Simulation summary

r2SCAN run on monoclinic HfO2(010) between Pt(111) electrodes, Hf atom (bonded to 7 O at 2.03 to 2.57 Å; bonded to the added O; 2.9 Å into the monoclinic HfO2(010) from the electrode's outer plane) at interstitial O (1.9 Å into the monoclinic HfO2(010) from the electrode's outer plane) in a stack (remark: one small model of the interface) finished: Bader charge of Hf (ground state) = 2.70 e, gain of electrons on the atom with a core hole (in the bands within about 1 eV of the Fermi level) = 0.06
r2SCAN+rVV10 run on ScF3(100) surface at a six-coordinate site, reaction Sc* + 3 F* + 2 CH3OH(g) → Sc vacancy + ScF(OCH3)2(g) + 2 HF(g) at a top Sc atom (originally bonded to 6 F), cell area 1.62 nm² (remark: this method missed its lab check on which materials etch; includes a rearrangement of the surface; the vacancy's form may be peculiar to r2SCAN+rVV10) finished: overall reaction energy per atom removed = 5.61 eV
r2SCAN on HSE06 geometries run on silicon-I, point defect Ag_Si, charge +1, spin 1, about Cs symmetry, nucleus: Si with 4 Si at 2.35 to 2.36 Å, 5.84 Å from the atom with the most spin, mean of 4 alike (remark: the ground state is unsure) finished: net spin on the atom (in its Voronoi cell) = 0.016 electrons
r2SCAN+rVV10 run on amorphous Ta2O5 surface with a coverage of 4.7 OH/nm², etch step *Ta + *OH + HI(g) → *Ta-I + H2O(g) (HI turning OH into H2O), site Ta initially bonded to O at 1.86, 1.90, 1.93, 1.97, 2.16 and 2.17 Å, 1.27 nm² cell (remark: one patch of a glass that a learned potential made; the surface is metastable, as it has a lower form) finished: highest occupied level of the slab (before the step, relative to vacuum) = -6.64 eV, lowest unoccupied level of the slab (before the step, relative to vacuum) = -2.91 eV, highest occupied level of the slab (after the step, with any gaseous product gone, relative to vacuum) = -6.75 eV, lowest unoccupied level of the slab (after the step, with any gaseous product gone, relative to vacuum) = -3.58 eV
HSE06 run on hafnium orthosilicate (I4_1/amd), Si_Hf–F_O complex, lowest-energy configuration for each charge state (remark: the supercell may bias an open shell's anisotropy; not checked against measurements) finished: lowest principal value of the elastic dipole (positive if it expands the crystal) (charge 0) = -1.1 eV, middle principal value of the elastic dipole (positive if it expands the crystal) (charge 0) = 6.4 eV, highest principal value of the elastic dipole (positive if it expands the crystal) (charge 0) = 6.9 eV
HSE06 run on zincblende gallium(III) arsenide, point defect Ta_i, charge +1, spin 1, about C3v symmetry, nucleus: Ga with 4 As at 2.44 to 2.45 Å, 4.7 Å from the atom with the most spin, mean of 6 alike finished: net spin on the atom (in its Voronoi cell) = 0.007 electrons, net s spin on the atom (in its PAW sphere) = 0.003 electrons, net p spin on the atom (in its PAW sphere) = 0.003 electrons
binary-encounter-Bethe (BEB) theory on G0W0 levels//ωB97X-D3(BJ) run on gaseous WCl5(AsH3), name: (arsine)pentachlorotungsten (remark: not checked against measurements) finished: total electron-impact ionization cross section at 10 eV = 0.134 Å², total electron-impact ionization cross section at 12 eV = 1.04 Å², total electron-impact ionization cross section at 15 eV = 4.71 Å², total electron-impact ionization cross section at 20 eV = 11.9 Å², total electron-impact ionization cross section at 30 eV = 20.9 Å², total electron-impact ionization cross section at 50 eV = 27.3 Å²
r2SCAN molecular dynamics run on aluminum arsenide (F-43m), Al recoil, PKA bonded to 4 As, 144-atom supercell, T = 0 K, recoil about 3° off [100] and 53° from the direction to a bonded neighbor, impact parameter 1.8 Å with the As atom 4.3 Å ahead, single trajectory at a PKA energy of 24.8 eV finished: number of vacant Al sites left = 1, number of vacant As sites left = 0.00, number of atoms left out of place (interstitial, shifted or on another element's site) = 1, number of atoms that took a like atom's site = 1, final distance of the struck atom from its site = 5.5 Å